Relaxed structures from a DFT study of the reaction Si-Si + H2 → Si-H + H-Si of one molecule with one Si-Si bond in silicon-rich hydrogenated amorphous silicon nitride (SiN:H) with 13% H (modelled as Si52N56H16)

They can include metastable forms, forms that only their symmetry keeps from distorting, and reference structures, such as a clean host or a free molecule. Many lattices were held, and may come from another functional. Learned potentials proposed many of the starting structures, and made any amorphous part.

A cell of the film after the reaction (18 H, 56 N and 52 Si atoms), relaxed in r2SCAN+rVV10:
126
Lattice="11.4863 -0.1544 0.0192 -0.1547 11.3908 0.1011 0.0189 0.1016 11.1727" pbc="T T T"
N 4.771 5.615 0.188
Si 7.393 6.879 0.167
Si 5.059 3.916 0.47
Si 2.124 3.248 0.567
H 7.698 5.53 0.674
N 8.907 10.44 0.774
N 1.553 1.64 0.934
Si 0.855 10.045 0.92
N -0.068 6.691 1.038
Si 4.72 7.159 1.041
H 4.31 9.216 1.171
Si 9.408 8.883 1.256
H 4.354 0.055 1.383
H 5.199 1.557 1.392
N 6.37 7.553 1.41
N 7.92 1.458 1.472
Si 10.415 5.216 1.707
N 11.067 9.026 1.692
Si 7.9 11.183 1.975
N 2.022 3.955 2.097
Si 4.743 10.259 2.107
N 4.806 3.805 2.189
N 6.469 10.218 2.222
H 7.648 3.799 2.346
Si 0.336 7.77 2.326
N 1.781 10.654 2.307
Si 1.884 0.961 2.565
H 8.22 5.405 2.572
Si 4.892 2.136 2.696
N 8.646 8.404 2.717
Si 6.941 8.595 2.689
N 9.157 5.698 2.838
N 1.972 8.035 2.76
Si 7.835 2.434 2.861
Si 0.498 4.175 2.893
Si 3.431 4.636 2.857
Si 3.365 6.955 2.857
H 8.61 11.143 3.263
N 3.394 1.476 3.431
N 6.338 1.972 3.628
Si 2.268 9.587 3.562
Si 9.33 7.161 3.736
N 4.002 9.842 3.652
N 11.046 7.2 3.792
N 0.629 1.059 3.886
N 9.207 2.261 3.891
Si 10.977 2.287 4.048
N 6.404 8.389 4.311
N 1.105 4.932 4.354
N 4.029 7.224 4.433
Si 4.787 8.766 4.718
H 8.964 2.676 4.796
H 6.663 5.823 4.759
Si 2.638 4.084 4.903
Si 0.401 6.391 4.909
N 1.395 9.884 5.091
Si 3.231 1.837 5.206
Si 0.926 0.08 5.339
Si 6.396 2.088 5.321
N 8.693 7.34 5.344
Si 6.996 7.13 5.388
N 10.997 2.802 5.733
H 6.945 3.42 5.693
N 1.63 7.256 5.688
H 7.338 1.055 5.814
N 4.822 1.754 5.916
Si 3.276 6.674 5.864
N 10.692 5.851 6.099
N 3.164 4.997 6.234
N 2.199 0.873 6.272
N 11.008 -0.063 6.448
Si 1.136 8.699 6.404
N 4.645 9.142 6.401
Si 11.249 4.317 6.665
Si 9.825 7.246 6.668
H 5.083 10.011 6.707
Si 10.816 1.59 6.927
N 10.91 8.584 6.854
N 6.41 7.121 7.045
Si 4.74 7.649 7.294
Si 1.909 5.091 7.438
H 7.761 -0.033 7.632
Si 5.017 1.438 7.613
H 10.384 4.158 7.836
H 8.448 4.326 7.814
Si 10.79 10.047 7.839
Si 2.072 1.296 8.008
N 9.531 1.884 8.049
N 1.918 8.696 8.009
H 4.998 11.379 7.975
N 0.564 2.124 8.081
N 6.497 2.191 8.16
N 7.62 4.745 8.232
N 9.015 7.229 8.218
N 3.605 2.07 8.325
Si 7.465 6.472 8.293
Si 7.949 1.228 8.364
Si 2.326 7.068 8.591
N 2.174 4.216 8.889
N 4.978 4.534 8.906
N 4.078 7.231 8.873
Si 6.475 3.72 8.994
Si 1.269 9.902 9.112
N 9.597 9.936 9.189
Si 10.811 2.225 9.265
Si 3.637 3.493 9.263
N 1.926 0.16 9.378
Si 9.654 8.15 9.601
Si 5.049 6.104 9.718
N 6.656 6.777 9.772
N 1.263 6.438 9.888
N 11.016 3.739 10.034
N 8.116 0.964 10.053
Si 1.102 4.682 10.142
H 9.023 5.261 10.224
N 10.826 0.925 10.385
Si 9.296 11.23 10.427
Si 0.246 7.583 10.634
N 1.186 9.093 10.694
N 6.524 3.355 10.763
Si 0.958 0.65 10.852
N 3.689 3.228 10.964
Si 9.603 4.145 11.002
Si 7.917 2.346 11.131
H 4.143 8.036 11.107
N 8.815 7.959 11.115

A cell of the film with the gas or its products, at a minimum along the reaction's path (18 H, 56 N and 52 Si atoms), relaxed in r2SCAN+rVV10:
126
Lattice="10.9977 -0.0205 -0.093 -0.0211 11.4647 -0.0557 -0.0921 -0.0551 11.6884" pbc="T T T"
N 9.727 7.178 -0.061
N 7.102 10.755 -0.002
Si 1.912 4.7 0.145
N 1.071 1.121 0.31
N 2.873 8.416 0.296
Si 5.05 3.729 0.352
Si 8.732 11.13 0.396
N 8.732 1.354 0.949
Si 7.316 5.641 0.938
Si 5.731 11.374 0.853
Si 7.663 2.75 1.023
Si 8.691 8.182 0.994
Si 4.45 8.552 0.989
H 4.318 2.702 1.132
N 8.542 4.279 1.101
N 0.84 9.938 1.241
N 5.648 5.113 1.326
Si 1.428 8.29 1.263
N 9.173 9.795 1.605
N 2.918 4.774 1.672
N 4.777 10.14 1.652
Si 0.975 1.539 1.983
N 7.887 6.955 2.021
N 0.647 3.288 2.126
Si 10.034 4.104 2.176
Si 4.33 5.745 2.234
N 4.208 7.49 2.368
Si 10.65 10.241 2.374
N 10.747 0.496 2.573
Si 9.294 1.321 2.597
N 6.77 2.6 2.564
Si 6.503 0.92 2.902
N 10.16 5.663 2.897
N 1.485 7.728 2.887
Si 2.08 3.909 2.963
Si 4.149 10.897 3.105
N 9.38 2.919 3.224
N 8.108 0.455 3.43
Si 8.566 6.229 3.454
Si 2.597 1.11 3.614
Si 3.054 8.073 3.608
Si 0.573 6.439 3.725
H 10.859 9.58 3.669
Si 7.798 3.271 3.819
N 7.435 4.941 3.94
N 4.484 5.401 3.91
N 1.674 5.165 4.006
N 5.4 0.309 4.117
N 2.946 2.779 4.07
N 3.426 9.656 4.058
H 6.589 8.257 4.533
Si 5.914 5.099 4.817
Si 3.06 5.646 4.862
N 8.859 7.143 4.918
Si 8.335 0.745 5.094
N 2.861 7.288 5.144
N 2.173 0.315 5.158
N 7.8 2.393 5.317
H 9.747 0.594 5.466
N 5.419 3.592 5.538
Si 3.705 3.189 5.645
Si 10.426 6.56 5.622
Si 7.312 7.563 5.628
Si 2.97 10.319 5.599
N 7.324 10.998 5.732
Si 5.729 0.057 5.83
H 9.396 9.587 5.79
H 10.102 5.159 6.025
H 10.842 10.62 5.976
N 6.342 6.214 6.092
H 0.564 2.142 6.209
N 3.138 4.717 6.236
Si 1.707 1.268 6.548
Si 6.622 2.833 6.478
N 4.437 10.598 6.485
N 1.969 9.354 6.65
Si 2.114 7.655 6.651
Si 8.317 10.024 6.665
N 3.146 2.153 6.94
N 5.967 1.368 6.963
N 0.468 7.155 7.018
N 7.507 8.549 7.018
Si 0.546 10.212 7.263
N 6.973 3.976 7.738
Si 3.813 5.306 7.696
Si 6.135 5.53 7.7
N 3.146 6.916 7.835
N 1.325 0.195 7.871
N 8.761 11.022 8.02
H 8.116 0.31 8.24
H 7.843 3.921 8.263
N 10.575 9.292 8.346
Si 4.477 10.486 8.263
Si 10.902 7.596 8.522
Si 6.8 8.316 8.536
Si 5.514 1.113 8.609
Si 3.564 2.44 8.638
H 9.663 6.821 8.748
N 5.132 8.896 8.704
N 3.388 4.123 8.904
N 6.708 6.642 8.973
Si 3.886 7.74 9.153
Si 2.387 11.397 9.155
Si 9.297 10.043 9.32
H 6.705 1.256 9.49
H 9.439 4.554 9.582
N 7.854 9.051 9.691
N 2.586 1.588 9.787
H 0.145 2.573 10.001
N 0.898 7.493 10.041
N 4.389 6.344 10.166
H 9.147 4.428 10.26
N 1.664 10.327 10.302
Si 2.206 8.655 10.374
H 6.638 2.827 10.514
Si 3.624 4.826 10.464
Si 6.032 6.579 10.667
Si 1.363 2.332 10.834
H 9.105 6.991 10.761
N 9.844 10.77 10.814
Si 7.108 9.043 11.274
N 6.403 2.878 11.499
N 5.647 8.157 11.504
Si 0.548 10.885 11.496
H 4.793 0.559 11.616
Si 0.321 6.746 11.555

A cell of the film after the reaction (18 H, 56 N and 52 Si atoms), relaxed in r2SCAN+rVV10:
126
Lattice="10.9977 -0.0205 -0.093 -0.0211 11.4647 -0.0557 -0.0921 -0.0551 11.6884" pbc="T T T"
N 9.846 7.155 -0.089
N 6.477 2.675 0.029
N 7.203 10.751 -0.011
Si 2.147 4.68 0.09
N 2.961 8.479 0.23
N 1.143 1.151 0.277
Si 8.832 11.104 0.397
Si 5.837 11.378 0.842
Si 5.134 3.376 0.872
Si 7.356 5.595 0.886
Si 4.535 8.578 0.937
N 8.874 1.316 0.979
Si 7.806 2.689 1.045
N 8.618 4.245 1.047
Si 8.789 8.152 0.957
Si 1.519 8.325 1.195
N 0.931 9.97 1.201
N 5.699 5.008 1.33
N 9.278 9.768 1.593
N 4.884 10.141 1.644
N 3.052 4.71 1.655
H 4.551 2.488 1.898
Si 1.066 1.551 1.95
N 7.943 6.921 1.963
N 0.726 3.301 2.075
Si 10.116 4.106 2.137
Si 4.413 5.747 2.208
N 4.275 7.49 2.3
Si 10.758 10.237 2.358
N 10.877 0.492 2.594
Si 9.422 1.309 2.631
N 6.918 2.582 2.596
N 10.229 5.672 2.847
N 1.56 7.749 2.815
Si 6.629 0.897 2.909
Si 2.145 3.909 2.936
Si 4.243 10.913 3.077
N 9.493 2.93 3.222
Si 8.633 6.231 3.408
N 8.232 0.447 3.465
Si 3.123 8.096 3.545
Si 2.692 1.134 3.578
Si 0.644 6.464 3.66
H -0.024 9.591 3.741
Si 7.919 3.28 3.838
N 7.52 4.943 3.921
N 1.75 5.194 3.94
N 4.567 5.432 3.884
N 3.503 9.674 4.018
N 5.492 0.317 4.099
N 3.006 2.803 4.059
H 6.658 8.291 4.509
Si 5.994 5.116 4.789
Si 3.129 5.676 4.81
N 8.925 7.163 4.864
N 2.247 0.342 5.112
Si 8.423 0.766 5.129
N 2.913 7.316 5.074
N 7.9 2.419 5.337
H 9.827 0.622 5.522
N 5.489 3.616 5.511
Si 3.769 3.223 5.619
Si 10.495 6.583 5.558
Si 7.386 7.585 5.594
Si 3.037 10.347 5.555
Si 5.794 0.09 5.817
H 9.447 9.61 5.755
N 7.386 11.032 5.751
H 10.185 5.174 5.947
H 10.896 10.623 5.917
H 0.623 2.17 6.136
N 6.418 6.235 6.058
N 3.199 4.758 6.188
Si 1.761 1.298 6.491
Si 6.691 2.867 6.462
N 4.492 10.642 6.454
Si 2.165 7.694 6.574
N 2.025 9.387 6.59
Si 8.383 10.036 6.654
N 6.015 1.412 6.94
N 3.19 2.196 6.907
N 0.529 7.182 6.955
N 7.585 8.555 6.995
Si 0.6 10.232 7.208
Si 3.865 5.372 7.638
N 7.033 4.012 7.714
Si 6.195 5.56 7.668
N 3.218 6.991 7.744
N 1.365 0.224 7.808
N 8.834 11.035 8.008
H 8.18 0.314 8.234
Si 4.532 10.558 8.231
H 7.882 3.945 8.271
N 10.642 9.304 8.302
Si 6.865 8.343 8.513
Si 5.546 1.191 8.582
Si 3.585 2.511 8.6
Si -0.016 7.629 8.565
H 9.76 6.807 8.717
N 5.212 8.982 8.661
N 3.402 4.201 8.851
N 6.754 6.664 8.943
Si 3.922 7.87 9.046
Si 2.444 -0.017 9.152
Si 9.374 10.048 9.298
H 6.738 1.342 9.466
N 2.594 1.638 9.718
N 7.934 9.057 9.665
N 0.995 7.521 9.979
H 0.178 2.687 10.052
N 4.371 6.548 10.08
Si 3.848 4.947 10.34
Si 2.27 8.724 10.31
N 1.713 10.382 10.252
H 5.317 4.522 10.512
Si 6.034 6.578 10.608
H 6.395 2.578 10.706
Si 1.431 2.38 10.814
H 9.19 6.894 10.77
N 9.921 10.771 10.794
Si 7.202 9.037 11.251
H 3.993 3.179 11.496
Si 0.452 6.76 11.496
N 5.74 8.168 11.483
Si 0.62 10.919 11.463
H 4.847 0.504 11.609

A cell of the film with the gas or its products, at a minimum along the reaction's path (18 H, 56 N and 52 Si atoms), relaxed in r2SCAN+rVV10:
126
Lattice="11.4863 -0.1544 0.0192 -0.1547 11.3908 0.1011 0.0189 0.1016 11.1727" pbc="T T T"
N 4.757 5.593 0.225
Si 7.381 6.895 0.179
Si 5.033 3.84 0.435
Si 2.099 3.223 0.562
H 7.668 5.549 0.703
N 8.924 10.44 0.779
N 1.512 1.628 0.949
Si 0.834 10.029 0.911
N -0.072 6.671 1.034
H 4.237 10.37 0.954
Si 4.729 7.155 1.072
Si 9.405 8.876 1.259
N 6.364 7.6 1.415
N 7.893 1.482 1.491
Si 10.42 5.2 1.719
N 11.063 9 1.69
Si 7.98 11.216 2.001
N 4.775 3.445 2.099
N 2.034 3.923 2.1
Si 4.875 10.791 2.224
Si 0.345 7.75 2.321
N 6.538 10.293 2.27
N 1.754 10.646 2.29
H 7.526 3.816 2.422
Si 1.796 0.936 2.591
H 8.223 5.387 2.579
Si 4.848 1.745 2.721
N 1.99 8.001 2.743
N 8.638 8.412 2.719
Si 6.931 8.647 2.692
Si 3.516 4.481 2.826
N 9.156 5.694 2.84
Si 7.772 2.444 2.895
Si 0.518 4.163 2.907
Si 3.388 6.896 2.868
H 8.751 11.202 3.256
N 3.271 1.396 3.511
Si 2.299 9.578 3.512
N 4.048 9.862 3.54
N 6.317 1.886 3.669
Si 9.326 7.163 3.73
N 11.048 7.186 3.784
N 0.538 1.038 3.895
N 9.168 2.331 3.907
Si 10.939 2.303 4.075
N 6.403 8.418 4.31
N 1.152 4.93 4.352
N 4.017 7.262 4.432
Si 4.787 8.807 4.677
H 8.944 2.831 4.774
H 6.638 5.854 4.768
Si 2.702 4.084 4.893
Si 0.408 6.38 4.903
N 1.396 9.873 5.058
Si 3.209 1.788 5.235
Si 0.887 0.055 5.332
N 8.68 7.358 5.336
Si 6.365 2.075 5.352
Si 6.983 7.163 5.389
H 6.82 3.453 5.686
N 1.619 7.254 5.695
N 10.974 2.817 5.767
H 7.369 1.121 5.878
N 4.803 1.661 5.937
Si 3.274 6.709 5.869
N 10.663 5.862 6.069
N 3.161 5.035 6.222
N 2.157 0.83 6.291
N 10.966 -0.074 6.445
Si 1.13 8.706 6.391
N 4.638 9.176 6.372
H 2.054 3.099 6.486
Si 11.186 4.356 6.696
Si 9.809 7.258 6.657
H 5.077 10.046 6.673
Si 10.773 1.579 6.939
N 10.903 8.585 6.851
H 1.586 3.2 7.077
N 6.399 7.154 7.051
Si 4.73 7.69 7.298
Si 1.889 5.132 7.427
Si 4.984 1.396 7.644
H 10.291 4.191 7.842
H 8.42 4.333 7.81
Si 10.772 10.044 7.839
H 7.568 11.338 7.756
Si 2.036 1.251 8.028
N 1.914 8.708 8.002
N 9.488 1.88 8.06
N 0.508 2.055 8.125
H 4.966 11.348 8.057
N 6.46 2.179 8.164
N 7.586 4.747 8.222
N 9.002 7.225 8.214
N 3.567 2.051 8.323
Si 7.444 6.479 8.295
Si 7.91 1.216 8.376
Si 2.324 7.083 8.595
N 2.148 4.24 8.88
N 4.951 4.534 8.912
N 4.077 7.251 8.893
Si 6.448 3.714 8.98
Si 1.251 9.893 9.115
Si 3.598 3.491 9.232
N 9.579 9.931 9.188
Si 10.763 2.213 9.287
N 1.905 0.142 9.405
Si 9.642 8.145 9.599
Si 5.031 6.099 9.736
N 6.641 6.769 9.786
N 1.246 6.438 9.881
N 10.988 3.739 10.029
N 8.087 0.952 10.065
Si 1.079 4.682 10.139
H 8.991 5.262 10.245
N 10.787 0.925 10.413
Si 9.275 11.219 10.425
Si 0.229 7.574 10.634
N 6.504 3.333 10.745
N 1.171 9.079 10.689
Si 0.92 0.64 10.864
N 3.647 3.203 10.92
Si 9.584 4.144 11.012
Si 7.903 2.343 11.134
N 8.805 7.962 11.115
H 4.161 8.161 11.227

A cell of the film with the gas or its products, at a minimum along the reaction's path (18 H, 56 N and 52 Si atoms), relaxed in r2SCAN+rVV10:
126
Lattice="11.4863 -0.1544 0.0192 -0.1547 11.3908 0.1011 0.0189 0.1016 11.1727" pbc="T T T"
H 4.212 8.05 0.13
Si 7.461 6.862 0.216
N 4.806 5.575 0.26
Si 5.081 3.827 0.485
Si 2.144 3.204 0.592
H 7.759 5.519 0.74
N 8.999 10.425 0.752
Si 0.895 10.017 0.934
N 1.563 1.607 0.979
H 4.248 10.395 0.966
N -0.004 6.659 1.055
Si 4.795 7.119 1.126
Si 9.479 8.866 1.273
N 7.824 1.417 1.442
N 6.437 7.539 1.459
Si 10.483 5.186 1.724
N 11.134 8.979 1.725
Si 7.995 11.166 1.942
N 2.078 3.898 2.129
N 4.832 3.434 2.151
N 6.569 10.235 2.228
Si 4.919 10.77 2.233
N 1.826 10.626 2.309
H 7.773 3.747 2.438
Si 0.415 7.721 2.362
Si 1.876 0.916 2.619
H 8.287 5.404 2.595
N 8.707 8.392 2.732
Si 6.994 8.617 2.709
Si 4.913 1.725 2.76
N 2.062 7.972 2.77
Si 7.846 2.352 2.876
Si 0.558 4.141 2.925
Si 3.547 4.429 2.903
N 9.228 5.672 2.871
Si 3.447 6.85 2.917
H 8.75 11.097 3.196
Si 2.368 9.548 3.526
N 3.336 1.398 3.558
N 4.109 9.841 3.554
N 6.395 1.88 3.701
N 9.252 1.991 3.788
N 11.131 7.139 3.832
Si 9.407 7.151 3.755
N 0.635 1.008 3.923
Si 10.968 2.219 4.022
N 6.468 8.429 4.333
N 1.193 4.88 4.377
N 4.083 7.252 4.471
H 8.956 1.379 4.556
Si 4.849 8.801 4.699
H 6.701 5.877 4.793
Si 2.685 4.034 4.978
Si 0.458 6.298 4.981
N 1.483 9.833 5.081
Si 3.247 1.788 5.294
Si 6.34 2.31 5.346
Si 7.051 7.181 5.412
N 8.747 7.363 5.357
Si 0.826 11.41 5.453
H 6.446 3.769 5.581
N 10.911 2.752 5.691
H 8.732 4.169 5.758
N 1.678 7.187 5.759
H 7.531 1.644 5.924
Si 3.356 6.681 5.903
N 4.866 1.664 5.952
N 10.697 5.824 6.118
N 2.234 0.799 6.325
Si 10.116 4.207 6.313
N 3.279 4.995 6.253
Si 1.21 8.667 6.414
N 4.693 9.171 6.392
N 10.903 11.294 6.552
Si 9.872 7.256 6.682
H 5.1 10.055 6.697
Si 10.889 1.572 6.923
N 10.987 8.56 6.87
H 0.799 4.817 7.031
N 6.474 7.174 7.076
Si 4.805 7.694 7.33
H 7.907 4.348 7.355
Si 2.114 5.158 7.526
H 7.759 0.017 7.551
Si 5.066 1.403 7.653
H 10.099 4.111 7.761
Si 10.851 10.029 7.848
Si 2.107 1.264 8.039
N 9.593 1.827 8.045
N 1.996 8.703 8.026
N 0.618 2.106 8.076
H 5.067 11.357 8.069
N 6.526 2.214 8.177
N 7.602 4.756 8.238
N 9.06 7.231 8.235
Si 7.989 1.241 8.341
N 3.644 2.041 8.341
Si 7.503 6.483 8.324
Si 2.436 7.11 8.657
N 2.218 4.188 8.918
N 4.182 7.287 8.948
Si 6.481 3.729 9.022
N 4.973 4.529 8.959
Si 1.32 9.894 9.132
Si 10.861 2.222 9.246
N 9.651 9.921 9.184
Si 3.663 3.453 9.29
N 1.962 0.148 9.42
Si 9.708 8.137 9.617
Si 5.096 6.089 9.779
N 6.72 6.725 9.83
N 1.327 6.43 9.901
N 8.149 0.938 10.027
N 11.033 3.761 9.977
Si 1.131 4.667 10.144
H 9.021 5.241 10.257
N 10.864 0.936 10.389
Si 9.349 11.222 10.4
Si 0.299 7.562 10.653
N 1.237 9.073 10.706
N 6.555 3.343 10.769
Si 0.977 0.631 10.882
N 3.704 3.166 10.974
Si 9.64 4.124 11
Si 7.938 2.313 11.115
N 8.874 7.945 11.135

A cell of the film after the reaction (18 H, 56 N and 52 Si atoms), relaxed in r2SCAN+rVV10:
126
Lattice="11.4863 -0.1544 0.0192 -0.1547 11.3908 0.1011 0.0189 0.1016 11.1727" pbc="T T T"
H 4.225 8.041 0.127
Si 7.463 6.877 0.211
N 4.828 5.57 0.258
Si 5.1 3.82 0.48
Si 2.163 3.199 0.58
H 7.755 5.524 0.714
N 9.015 10.42 0.755
Si 0.911 10.01 0.93
N 1.588 1.601 0.971
H 4.272 10.391 0.967
N 0.007 6.654 1.053
Si 4.808 7.114 1.126
Si 9.493 8.861 1.276
N 7.838 1.406 1.442
N 6.447 7.541 1.468
Si 10.497 5.181 1.723
N 11.149 8.975 1.724
Si 8.015 11.16 1.95
N 4.842 3.427 2.144
N 2.091 3.897 2.116
N 6.587 10.233 2.24
Si 4.937 10.767 2.236
N 1.843 10.62 2.304
H 7.775 3.743 2.413
Si 0.426 7.715 2.361
Si 1.895 0.91 2.613
H 8.297 5.393 2.587
N 8.721 8.388 2.735
Si 7.007 8.614 2.718
Si 4.93 1.722 2.759
N 2.073 7.966 2.768
Si 7.855 2.352 2.866
Si 0.573 4.132 2.917
Si 3.558 4.424 2.897
N 9.237 5.666 2.862
Si 3.458 6.845 2.915
H 8.775 11.093 3.2
Si 2.382 9.543 3.524
N 3.351 1.394 3.555
N 4.123 9.837 3.553
N 6.409 1.888 3.701
N 9.263 1.997 3.776
Si 9.414 7.141 3.754
N 11.14 7.13 3.828
N 0.651 1.001 3.916
Si 10.98 2.207 4.007
N 6.481 8.42 4.341
N 1.203 4.87 4.371
N 4.093 7.25 4.468
H 8.953 1.452 4.588
Si 4.861 8.797 4.701
H 6.699 5.863 4.787
Si 2.699 4.028 4.972
Si 0.468 6.289 4.976
N 1.492 9.828 5.077
Si 3.265 1.783 5.291
Si 6.353 2.328 5.347
Si 7.055 7.16 5.415
N 8.752 7.344 5.356
Si 0.839 11.406 5.45
H 6.441 3.785 5.585
N 10.908 2.744 5.678
H 8.719 4.185 5.657
N 1.686 7.181 5.751
N 4.885 1.659 5.948
H 7.551 1.667 5.92
Si 3.364 6.678 5.897
N 10.71 5.813 6.117
Si 10.081 4.204 6.236
N 3.29 4.992 6.246
N 2.249 0.794 6.32
Si 1.215 8.661 6.406
N 4.7 9.167 6.393
N 10.917 11.292 6.55
Si 9.879 7.244 6.678
H 5.109 10.05 6.698
Si 10.9 1.572 6.917
N 10.99 8.554 6.864
H 0.809 4.785 7.015
N 6.471 7.157 7.08
Si 4.806 7.69 7.33
H 7.783 0.005 7.542
Si 2.117 5.152 7.512
Si 5.082 1.396 7.649
H 10.055 4.096 7.694
Si 10.86 10.023 7.843
Si 2.125 1.264 8.034
N 9.606 1.829 8.046
H 8.547 4.386 8.048
N 1.999 8.697 8.018
N 0.633 2.104 8.068
H 5.072 11.348 8.064
N 6.542 2.196 8.182
N 9.071 7.216 8.236
Si 8.004 1.226 8.338
N 3.662 2.043 8.332
N 7.632 4.767 8.281
Si 7.502 6.493 8.336
Si 2.433 7.101 8.648
N 2.242 4.192 8.909
N 5.012 4.539 8.943
N 4.174 7.278 8.943
Si 6.506 3.719 9.013
Si 1.33 9.889 9.125
Si 10.879 2.21 9.244
N 9.661 9.913 9.181
Si 3.69 3.462 9.274
N 1.978 0.143 9.411
Si 9.719 8.131 9.617
Si 5.107 6.101 9.779
N 6.707 6.793 9.828
N 1.331 6.423 9.895
N 8.166 0.925 10.024
N 11.043 3.758 9.96
Si 1.145 4.66 10.133
H 9.04 5.234 10.276
N 10.883 0.925 10.385
Si 9.365 11.212 10.401
Si 0.309 7.557 10.651
N 1.247 9.066 10.7
N 6.563 3.319 10.767
Si 0.998 0.624 10.876
N 3.722 3.174 10.959
Si 9.658 4.108 11.006
Si 7.945 2.297 11.113
N 8.888 7.943 11.138
